Compound & Space group & System & Method & Result \\
\hline
BaAuSn2Ge & I4mm & - & r2SCAN & shear modulus of elasticity 30.3 GPa; Young's modulus 77.9 GPa; Poisson's ratio (μ) 0.28; density ρ 8.09 g/cm^3; bulk modulus B 60.1 GPa; universal elastic anisotropy index 0.14 \\
Ba4GaSn & P-1, no. 2 & - & r2SCAN & total spin mag. moment incl. SO coupling 0.91 μB per formula unit \\
rhombohedral chromium sesquiselenide & R-3, no. 148 & - & r2SCAN & real part of the dielectric function at 633 nm 10; Im(ε) at 633 nm 7.7 \\
Li2SrCaSb2 & P-3m1, no. 164 & - & r2SCAN+rVV10 shifted to the HSE06 gap & theoretical absorption threshold measured from the band-gap energy 0.70 eV; direct-transition absorption onset at α = 10 × 10⁴ cm⁻¹ 2.44 eV; direct optical absorption coefficient α at λ = 589 nm 4.3 per μm; ideal solar cell efficiency η (thickness L = 0.5 μm, direct absorption) 14.1 % \\
SrC18 & P-62m, no. 189 & - & r2SCAN+rVV10 & CIE 1976 lightness 52; CIELAB a* 12; CIELAB b* (+ yellow, − blue) 11; chroma C* 16 \\
SrNiCuSi2 & I-4m2 & - & r2SCAN & theoretical band gap 0.00 eV \\
Cs3TcN3 & C2/m, no. 12 & - & r2SCAN+rVV10 & electron occupation of the 5p subshell per cesium atom 5.9; occupied Cs 5p band center relative to the valence band maximum -9.85 eV; electron occupation of the 4d subshell per technetium atom 4.9; occupied Tc 4d band center relative to the valence band maximum -4.37 eV; electron occupation of the 2p subshell per nitrogen atom 4.2; occupied N 2p band center relative to the valence band maximum -2.91 eV \\
Mg4Ir2InGe & P-6m2, no. 187 & - & r2SCAN & electric field gradient V_zz at In 28.9 ×10²¹ V/m²; EFG asymmetry parameter η at the In site 0.00; magnitude of e²qQ/h at the In site 539 MHz; highest-frequency In NQR line 89.8 MHz; electric field gradient V_zz at Ge 16.6 ×10²¹ V/m²; EFG asymmetry parameter η at the Ge site 0.00 \\
Sr3Ir2As4 & C2/m, no. 12 & - & r2SCAN & spectral width of the hyperbolic regime 0.00 eV; average imaginary part of the interband relative permittivity (800–2500 nm) 20 \\
RbPt2Te3 & R-3m, no. 166 & - & r2SCAN+rVV10 & electric field gradient V_zz at Rb -2.84 ×10²¹ V/m²; EFG asymmetry parameter η at the Rb site 0.00; magnitude of e²qQ/h at the Rb site 9.17 MHz; highest-frequency Rb NQR line 4.59 MHz; electric field gradient V_zz at Te -15.8 ×10²¹ V/m²; EFG asymmetry parameter η at the Te site 0.24 \\
Mo3Te4Se2 & P-6m2, no. 187 & - & r2SCAN+rVV10 & density ρ 7.15 g/cm^3 \\
SrZn2Al & Cmcm, no. 63 & - & r2SCAN & λ_dip (reflectance) 610 nm; dip reflectivity R_dip 52 % \\
MgPuN2 & C2/m, no. 12 & - & r2SCAN & cell volume per atom 13.6 A^3/atom \\
Ba2SrPuO6 & P21/c, no. 14 & - & HSE06 & theoretical band gap 2.82 eV \\
Nb3ZnN & Cmcm, no. 63 & - & r2SCAN & Bader partial charge averaged over Nb sites 0.94 e; Bader partial charge averaged over Zn sites -1.04 e; Bader partial charge averaged over N sites -1.78 e \\
Ba4Pd3NbO12 & R-3m, no. 166 & - & r2SCAN & magnetisation μ_0M 0.041 T; degree of spin polarisation at the Fermi energy 100 % \\
Sc5AsTe5 & C2/m, no. 12 & - & r2SCAN+rVV10 & stiffness coefficient c46 0.2 GPa \\
LaHf5 & P-62m & - & r2SCAN & ratio of absorption cross-section to particle volume for a small sphere suspended in water at wavelengths of 400 to 700 nm 12 μm²/μm³; ratio of absorption cross-section to particle volume for a small sphere suspended in water at wavelengths of 700 to 1350 nm 3.9 μm²/μm³ \\
3c-Fe7Se8 & - & - & HSE06 & theoretical direct gap E_g^dir 1.16 eV \\
Rh3Al & P63/mmc & - & r2SCAN & cell volume per atom 13.7 A^3/atom \\
LiSr2Pt2Al & Ibam & - & r2SCAN & DOS at the Fermi level (SOC included) 0.24 per eV per atom \\
BaCaCuS3 & C2/m & - & r2SCAN & ρλ product along the least favorable axis 658 ×10⁻¹⁶ Ω m² \\
C5H6N3NaO7 & P21/m & - & r2SCAN+rVV10 & bulk/shear modulus ratio 2.57; longitudinal sound velocity 4.24 km s⁻¹; transverse speed of sound 2.15 km s⁻¹; v_m 2.41 km s⁻¹; Debye temperature θ_D 338 K; minimum lattice thermal conductivity 1.1 W m⁻¹ K⁻¹ \\
monoclinic cerium orthotantalate & P21/c, no. 14 & - & r2SCAN+U & net magnetic moment μ 0.17 μB per atom \\
Pd3Au2Bi & Cmmm, no. 65 & - & r2SCAN & formation energy -0.15 eV per atom \\
Sr2Ca2Sb2O & I4/mmm, no. 139 & - & r2SCAN+rVV10 shifted to the HSE06 gap & theoretical absorption threshold measured from the band-gap energy 0.12 eV; direct-transition absorption onset at α = 10 × 10⁴ cm⁻¹ 2.50 eV; direct optical absorption coefficient α at λ = 589 nm 4.9 per μm; ideal solar cell efficiency η (thickness L = 0.5 μm, direct absorption) 28.2 % \\
Pb2NpCl8 & C2/m, no. 12 & - & r2SCAN+rVV10 & m_e*[010] 8.5 mₑ; electron effective mass along a direction 9° from [100] 9.1 mₑ; conduction-band effective mass at 9° from the normal to the (001) plane 22 mₑ \\
Mg4Ir2InSi & P-6m2, no. 187 & 193Ir Mössbauer spectrum & r2SCAN & mean isomer shift δ with respect to metallic iridium 0.35 mm/s \\
YNi2As2 & P4/nmm, no. 129 & - & r2SCAN & stiffness coefficient c11 189 GPa; stiffness coefficient c12 97.4 GPa; stiffness coefficient c13 108 GPa; stiffness coefficient c33 204 GPa; stiffness coefficient c44 58.9 GPa; stiffness coefficient c66 40.6 GPa \\
MgRuB2 & Pnma & - & r2SCAN & formation energy -0.23 eV per atom \\
RhPd14Sb & Amm2, no. 38 & - & r2SCAN & ρλ product along the least favorable axis 21.1 ×10⁻¹⁶ Ω m²; spin polarisation of the current 8 % \\
Sr2Pd5Au12 & R-3m, no. 166 & - & r2SCAN & ⟨V_Bader⟩(Sr) 18.3 Å³; ⟨V_Bader⟩(Pd) 16.6 Å³; ⟨V_Bader⟩(Au) 20.2 Å³ \\